Relaxed structures from a DFT study of Si on P's site at the P core of the 30° Shockley partial in InP (F-43m)

They can include metastable forms and reference structures, such as a clean host or a free molecule. Learned potentials proposed many of the starting structures, and made any amorphous part.

The defect in the dipole's cell (In288P287Si, charge -1), relaxed in r2SCAN:
576
Lattice="22.3452 -20.4671 0.9988 21.172 20.4671 -0.9253 0 0 16.707" pbc="T T T"
P 13.008 9.796 -0.405
In 27.549 7.213 -0.256
P 27.514 9.767 -0.256
In 15.436 10.635 -0.275
In 29.911 10.629 -0.337
P 17.895 6.39 -0.227
P 25.142 6.37 -0.196
In 20.314 7.23 -0.192
P 20.287 9.785 -0.207
In 22.701 10.633 -0.204
P 15.47 13.196 -0.249
P 22.704 13.188 -0.164
In 17.895 14.046 -0.172
In 25.112 14.045 -0.203
In 25.216 3.816 -0.136
P 17.971 16.603 -0.078
P 25.139 16.599 -0.12
In 20.397 17.473 -0.06
In 15.856 0.444 0.036
In 22.936 0.413 0.023
P 13.524 -0.478 0.144
In 27.995 -2.98 0.235
In 13.539 -3.033 0.296
P 30.529 -7.225 0.393
P 32.977 -3.74 0.369
In 11.174 -6.568 0.485
In 32.95 -6.32 0.484
P 11.222 -4.054 0.493
P 8.742 -7.303 0.628
In 6.361 -2.996 0.73
In 35.419 -2.927 0.849
P 6.419 -0.434 0.879
In 4.079 0.458 0.976
P 42.962 -0.436 1.1
In 40.571 0.425 1.168
P 4.411 3.003 1.245
P 35.62 -0.395 1.28
In 6.862 3.839 1.309
P 6.92 6.398 1.427
In 35.927 3.883 1.518
P 35.97 6.435 1.557
In 9.359 7.208 1.617
P 9.995 -0.645 1.671
P 11.895 2.925 1.721
P 33.522 3.122 1.688
In 31.148 7.277 1.703
P 31.134 9.82 1.734
In 11.795 10.675 1.664
In 14.3 3.828 1.846
P 14.246 6.387 1.764
P 28.763 6.381 1.827
P 16.656 9.789 1.824
In 26.314 10.628 1.837
In 28.826 3.822 1.887
P 21.525 6.378 1.903
In 16.669 7.231 1.851
In 23.937 7.225 1.893
P 23.905 9.78 1.882
In 19.077 10.637 1.88
P 19.097 13.194 1.919
P 26.307 13.183 1.873
In 21.513 14.05 1.934
P 31.262 -0.456 1.977
P 19.183 2.978 1.953
P 26.426 2.967 1.957
In 21.595 3.823 1.968
P 21.573 16.606 2.027
In 23.988 17.475 1.995
P 24.172 -0.441 2.109
In 19.346 0.428 2.135
In 26.573 0.414 2.071
P 16.949 -0.426 2.186
In 12.256 0.414 2.154
P 19.53 -17.482 2.3
In 21.939 -16.619 2.25
P 22.006 -14.059 2.338
In 24.422 -13.206 2.346
In 21.992 -6.391 2.341
P 21.925 -3.836 2.263
In 17.099 -2.98 2.3
In 24.339 -2.992 2.271
In 33.508 0.656 2.331
In 17.201 -13.194 2.398
P 17.201 -10.639 2.426
P 24.443 -10.646 2.376
In 19.609 -9.793 2.377
In 26.865 -9.805 2.419
P 19.581 -7.237 2.359
P 26.854 -7.244 2.386
In 14.75 -6.405 2.448
P 14.708 -3.849 2.408
P 29.231 -3.838 2.357
In 31.652 -2.953 2.393
In 29.277 -6.395 2.461
In 9.968 -3.112 2.486
P 31.727 -10.681 2.563
In 12.376 -9.824 2.566
P 12.358 -7.276 2.608
P 34.165 -7.216 2.6
In 7.537 -6.437 2.715
In 36.6 -6.397 2.827
P 7.562 -3.888 2.775
In 7.833 0.427 2.809
P 36.661 -3.838 2.919
In 39.11 -3.007 3.017
P 2.981 -0.433 3.092
P 39.37 -0.458 3.237
In 0.593 0.435 3.158
In 36.98 0.372 3.35
P 8.137 2.932 3.384
P 37.099 2.957 3.572
In 10.591 3.725 3.748
P 10.585 6.312 3.729
In 34.776 7.264 3.664
In 32.381 3.979 3.805
P 32.347 6.506 3.794
In 12.999 7.215 3.834
P 13.007 9.79 3.773
In 29.927 10.653 3.83
In 27.557 7.235 3.916
P 27.525 9.79 3.917
In 15.432 10.639 3.902
P 15.458 13.202 3.929
P 15.528 2.973 3.971
P 30.035 2.963 3.963
In 17.953 3.82 4.027
In 25.217 3.822 4.037
P 17.889 6.377 3.952
P 25.151 6.379 3.978
In 20.308 7.225 3.986
P 20.289 9.783 3.969
In 22.704 10.637 3.974
P 22.719 13.195 4.013
In 17.885 14.045 4.01
In 25.13 14.056 3.977
In 30.121 0.384 4.105
P 22.814 2.971 4.064
P 17.948 16.601 4.112
P 25.194 16.616 4.059
In 20.372 17.467 4.125
P 27.729 -0.453 4.197
P 20.582 -0.436 4.208
In 15.667 0.427 4.24
In 22.975 0.42 4.189
P 23.133 -17.473 4.337
In 25.558 -16.616 4.339
In 20.717 -2.988 4.347
In 18.319 -16.63 4.397
P 25.628 -14.054 4.437
In 20.797 -13.209 4.431
P 23.204 -7.24 4.438
P 18.316 -3.839 4.382
P 25.561 -3.844 4.379
In 27.981 -2.994 4.42
P 13.236 -0.437 4.374
P 18.388 -14.065 4.474
In 28.052 -13.205 4.504
P 20.81 -10.647 4.465
P 28.089 -10.641 4.52
In 16.001 -9.8 4.527
In 23.225 -9.798 4.46
P 15.975 -7.249 4.52
In 18.376 -6.394 4.451
In 25.624 -6.4 4.463
P 32.99 -3.729 4.542
In 13.478 -2.99 4.478
P 13.604 -10.66 4.622
In 30.518 -9.795 4.631
P 30.532 -7.221 4.569
In 11.117 -6.369 4.672
In 32.953 -6.313 4.659
P 11.066 -3.782 4.691
P 8.735 -7.263 4.795
In 6.441 -3 4.905
In 35.458 -2.971 5.019
P 6.739 -0.441 4.991
In 4.296 0.424 5.134
In 33.593 0.649 5.129
P 42.885 -0.441 5.288
In 40.496 0.427 5.37
P 4.448 2.982 5.414
P 35.839 -0.473 5.482
In 6.887 3.817 5.467
P 6.931 6.383 5.587
In 35.953 3.892 5.677
P 35.978 6.441 5.741
In 9.363 7.205 5.788
In 11.794 10.675 5.84
P 11.843 2.889 5.927
P 33.566 3.099 5.862
P 14.23 6.363 5.946
In 31.141 7.289 5.899
P 31.131 9.83 5.909
In 14.271 3.797 6.034
In 28.814 3.827 6.029
P 28.757 6.386 5.998
In 16.657 7.219 6.026
P 16.651 9.78 5.997
In 26.313 10.622 6.015
P 19.191 2.977 6.128
P 26.416 2.968 6.13
In 21.602 3.823 6.144
P 21.527 6.377 6.079
In 23.939 7.222 6.066
P 23.904 9.777 6.059
In 19.073 10.63 6.055
P 19.098 13.188 6.091
P 26.301 13.175 6.059
In 21.514 14.048 6.107
P 31.468 -0.384 6.18
P 21.579 16.605 6.192
In 23.992 17.482 6.161
P 16.973 -0.435 6.286
P 24.146 -0.445 6.303
In 19.364 0.427 6.271
In 26.536 0.415 6.272
In 21.926 -16.617 6.431
P 19.514 -17.48 6.476
P 22 -14.057 6.514
In 24.415 -13.201 6.522
P 24.444 -10.64 6.55
P 19.579 -7.235 6.545
In 21.99 -6.392 6.523
P 14.71 -3.859 6.539
P 21.922 -3.837 6.451
P 29.258 -3.815 6.53
In 17.099 -2.988 6.458
In 24.335 -2.995 6.454
In 17.207 -13.19 6.576
P 17.202 -10.635 6.613
In 19.609 -9.791 6.559
In 26.866 -9.793 6.598
P 26.863 -7.232 6.563
In 14.757 -6.413 6.607
In 29.289 -6.377 6.637
In 31.681 -2.908 6.569
In 12.105 0.4 6.56
P 31.728 -10.684 6.737
In 12.376 -9.83 6.703
P 12.362 -7.283 6.7
P 34.161 -7.217 6.776
In 7.531 -6.452 6.904
In 9.928 -3.108 6.912
In 36.596 -6.402 7.017
P 7.529 -3.908 6.997
P 36.648 -3.845 7.127
In 39.088 -2.993 7.206
P 3.009 -0.424 7.191
In 7.682 0.447 7.215
In 0.615 0.434 7.278
P 39.307 -0.441 7.457
In 36.917 0.452 7.603
P 8.091 2.968 7.582
P 9.94 -0.631 7.709
P 37.1 3.007 7.761
In 34.762 7.279 7.841
In 10.558 3.741 7.946
P 10.574 6.324 7.909
P 13.006 9.792 7.948
In 32.366 3.898 7.952
P 32.354 6.451 7.961
In 12.993 7.217 8.012
In 29.911 10.632 8.008
P 15.555 2.978 8.144
P 29.998 2.998 8.128
P 17.895 6.39 8.126
In 27.55 7.214 8.096
P 20.286 9.784 8.147
P 27.514 9.768 8.095
In 15.435 10.632 8.079
P 15.468 13.193 8.104
In 30.176 0.451 8.21
P 22.81 2.967 8.245
In 17.966 3.838 8.198
In 25.217 3.817 8.218
P 25.142 6.371 8.157
In 20.313 7.229 8.162
In 22.7 10.631 8.151
P 22.703 13.186 8.191
In 17.893 14.044 8.182
In 25.111 14.042 8.158
P 25.135 16.594 8.242
P 27.782 -0.436 8.344
P 17.967 16.601 8.275
In 20.393 17.471 8.299
P 20.533 -0.432 8.397
In 15.856 0.443 8.39
In 22.937 0.414 8.378
P 23.141 -17.474 8.503
In 25.568 -16.62 8.507
In 20.698 -2.984 8.526
P 13.523 -0.478 8.495
In 18.331 -16.619 8.582
P 25.631 -14.058 8.601
In 20.801 -13.205 8.611
P 20.817 -10.645 8.641
In 23.23 -9.796 8.637
P 23.213 -7.238 8.614
In 18.359 -6.389 8.631
In 25.632 -6.393 8.64
P 18.291 -3.832 8.564
P 25.574 -3.836 8.554
In 13.54 -3.034 8.649
In 27.995 -2.98 8.589
P 18.393 -14.058 8.654
In 28.058 -13.216 8.669
P 28.089 -10.649 8.691
In 15.983 -9.795 8.707
P 15.952 -7.238 8.704
P 30.529 -7.226 8.745
P 32.976 -3.741 8.722
P 13.574 -10.632 8.802
In 30.517 -9.8 8.805
In 11.175 -6.567 8.838
In 32.949 -6.32 8.837
P 11.222 -4.053 8.851
P 8.742 -7.3 8.965
In 6.356 -2.996 9.098
In 35.418 -2.928 9.202
P 6.414 -0.436 9.205
P 42.952 -0.438 9.447
In 4.077 0.455 9.359
In 40.564 0.425 9.517
P 35.619 -0.396 9.633
P 4.412 3.001 9.605
In 6.863 3.838 9.667
P 6.918 6.401 9.772
P 9.971 -0.637 9.95
In 35.927 3.884 9.872
P 35.97 6.435 9.912
P 33.522 3.123 10.042
In 9.357 7.208 9.973
In 11.795 10.676 10.018
P 11.889 2.921 10.077
P 14.243 6.384 10.118
In 31.147 7.281 10.055
P 31.13 9.825 10.083
In 14.295 3.825 10.199
In 28.826 3.822 10.241
P 28.762 6.381 10.18
In 16.667 7.229 10.205
In 23.935 7.22 10.246
P 16.654 9.787 10.177
P 23.902 9.774 10.236
In 19.075 10.634 10.234
In 26.311 10.622 10.191
P 26.305 13.171 10.228
P 31.262 -0.456 10.331
P 19.18 2.976 10.308
P 26.426 2.967 10.31
In 21.593 3.821 10.322
P 21.523 6.375 10.257
P 19.094 13.192 10.273
In 21.51 14.048 10.29
In 26.574 0.414 10.425
P 21.572 16.604 10.381
In 23.989 17.478 10.365
P 16.941 -0.425 10.543
P 24.173 -0.442 10.464
In 12.23 0.403 10.495
In 19.34 0.427 10.49
In 21.94 -16.62 10.606
P 21.925 -3.836 10.619
In 24.339 -2.992 10.625
P 19.53 -17.482 10.651
P 22.006 -14.059 10.689
In 24.423 -13.208 10.696
P 24.444 -10.647 10.726
In 19.609 -9.793 10.731
P 19.581 -7.237 10.714
P 26.855 -7.245 10.74
In 21.992 -6.392 10.695
P 29.231 -3.838 10.71
In 17.093 -2.979 10.656
In 31.653 -2.952 10.747
In 33.508 0.657 10.685
In 17.201 -13.194 10.753
P 17.201 -10.639 10.782
In 26.865 -9.805 10.773
In 14.744 -6.401 10.804
In 29.278 -6.395 10.815
P 14.7 -3.845 10.767
In 9.937 -3.096 10.826
P 31.728 -10.681 10.915
In 12.372 -9.818 10.921
P 12.351 -7.268 10.966
P 34.165 -7.216 10.953
In 7.535 -6.449 11.059
P 7.552 -3.917 11.126
In 36.6 -6.397 11.181
In 7.852 0.403 11.173
P 36.661 -3.838 11.272
In 39.11 -3.007 11.371
P 2.958 -0.432 11.455
In 0.584 0.434 11.507
P 39.37 -0.458 11.59
In 36.981 0.373 11.703
P 8.14 2.948 11.719
P 37.099 2.958 11.924
In 34.774 7.267 12.018
In 10.576 3.736 12.098
P 10.589 6.323 12.083
P 32.345 6.509 12.148
P 13.009 9.794 12.126
In 32.38 3.982 12.158
In 13.001 7.22 12.189
In 29.926 10.653 12.184
P 15.52 2.971 12.326
P 30.035 2.964 12.316
P 17.885 6.373 12.305
P 25.15 6.376 12.331
In 20.304 7.22 12.34
In 27.556 7.233 12.27
P 20.283 9.777 12.323
P 27.524 9.786 12.271
In 15.433 10.641 12.256
In 22.698 10.628 12.328
P 15.459 13.204 12.282
In 25.12 14.044 12.331
P 22.812 2.969 12.417
In 17.946 3.816 12.381
In 25.216 3.821 12.391
P 22.71 13.182 12.366
In 17.885 14.046 12.364
P 25.197 16.587 12.412
In 22.972 0.418 12.543
In 30.122 0.385 12.459
P 17.949 16.602 12.466
In 20.374 17.468 12.479
P 27.73 -0.453 12.551
P 20.578 -0.437 12.562
In 15.644 0.425 12.592
P 23.132 -17.472 12.69
In 25.558 -16.611 12.703
P 18.313 -3.839 12.736
P 25.562 -3.845 12.733
In 20.714 -2.989 12.701
P 13.206 -0.431 12.73
In 18.32 -16.63 12.75
P 18.39 -14.066 12.827
P 25.629 -14.048 12.786
In 20.799 -13.21 12.785
P 20.812 -10.648 12.817
In 23.227 -9.8 12.812
P 23.206 -7.241 12.791
In 18.373 -6.394 12.804
In 25.626 -6.401 12.817
In 13.455 -2.983 12.831
In 27.982 -2.995 12.773
In 28.057 -13.209 12.86
P 28.091 -10.643 12.873
In 15.999 -9.798 12.881
P 15.971 -7.247 12.874
P 30.533 -7.22 12.922
P 32.991 -3.728 12.896
P 13.6 -10.657 12.976
In 30.519 -9.794 12.984
In 11.102 -6.349 13.026
In 32.954 -6.311 13.012
P 11.039 -3.759 13.045
P 8.729 -7.267 13.148
In 6.438 -2.981 13.264
Si 6.782 -0.449 13.339
In 35.46 -2.97 13.373
In 4.356 0.423 13.47
In 33.595 0.65 13.483
P 42.884 -0.439 13.644
In 40.497 0.427 13.725
P 35.841 -0.472 13.837
P 4.436 3 13.773
In 6.889 3.802 13.819
P 6.934 6.378 13.942
In 35.954 3.893 14.03
P 35.979 6.441 14.094
In 9.36 7.209 14.14
P 33.566 3.1 14.215
In 11.795 10.678 14.193
P 11.832 2.888 14.281
P 14.229 6.361 14.299
In 31.14 7.292 14.254
P 31.128 9.832 14.265
In 14.259 3.793 14.388
In 28.814 3.828 14.383
P 21.525 6.374 14.432
P 28.756 6.386 14.353
In 16.655 7.218 14.38
In 23.937 7.218 14.42
P 16.651 9.779 14.351
P 23.901 9.771 14.412
In 19.073 10.629 14.409
In 26.31 10.616 14.37
P 19.098 13.188 14.445
P 26.298 13.164 14.411
P 31.47 -0.383 14.534
P 19.187 2.975 14.481
P 26.416 2.968 14.484
In 21.599 3.82 14.497
In 21.514 14.05 14.458
P 21.585 16.607 14.545
In 24.001 17.492 14.496
P 16.963 -0.435 14.635
In 19.356 0.425 14.622
In 26.536 0.414 14.625
P 24.145 -0.446 14.655
P 19.515 -17.48 14.829
In 21.928 -16.618 14.784
P 21.921 -3.838 14.804
In 17.091 -2.988 14.809
In 24.334 -2.995 14.806
P 22.002 -14.057 14.868
In 17.208 -13.19 14.928
In 24.418 -13.199 14.874
P 24.445 -10.639 14.903
In 19.61 -9.792 14.911
P 19.579 -7.236 14.897
P 26.865 -7.234 14.917
In 21.99 -6.393 14.876
P 14.7 -3.855 14.888
P 29.259 -3.814 14.884
In 31.682 -2.907 14.923
In 12.076 0.398 14.934
P 17.202 -10.636 14.965
In 26.869 -9.796 14.952
P 12.354 -7.276 15.049
In 14.75 -6.409 14.959
In 29.29 -6.377 14.99
P 31.73 -10.68 15.09
In 12.372 -9.824 15.055
P 34.163 -7.214 15.13
In 7.531 -6.468 15.268
In 9.9 -3.087 15.282
In 36.598 -6.399 15.371
P 7.522 -3.941 15.355
P 36.65 -3.843 15.481
P 3.008 -0.412 15.522
In 39.091 -2.992 15.56
In 0.621 0.435 15.633
In 7.687 0.455 15.558
P 39.312 -0.44 15.815
In 36.921 0.452 15.958
P 8.098 2.977 15.955
P 9.927 -0.623 16.142
P 37.101 3.007 16.115
In 34.762 7.278 16.193
In 10.552 3.752 16.298
In 32.366 3.898 16.306
P 10.579 6.333 16.262
P 32.354 6.451 16.314
In 12.996 7.222 16.364
P 15.553 2.978 16.496
P 29.998 2.998 16.481
In 30.176 0.451 16.563
P 22.809 2.967 16.598
In 17.964 3.838 16.551
P 20.532 -0.432 16.747
P 27.782 -0.436 16.697
P 23.141 -17.471 16.858
In 18.333 -16.62 16.936
In 25.566 -16.606 16.852
P 18.29 -3.832 16.912
P 25.574 -3.837 16.907
In 20.697 -2.984 16.878
P 18.394 -14.058 17.007
P 25.631 -14.046 16.96
In 20.803 -13.206 16.964
In 28.063 -13.22 17.021
P 28.091 -10.652 17.047
P 20.818 -10.646 16.995
In 23.231 -9.797 16.991
P 23.213 -7.238 16.967
In 18.359 -6.389 16.982
In 25.632 -6.394 16.992
In 15.983 -9.795 17.058
P 15.952 -7.238 17.052
P 13.574 -10.632 17.151
In 30.517 -9.799 17.159
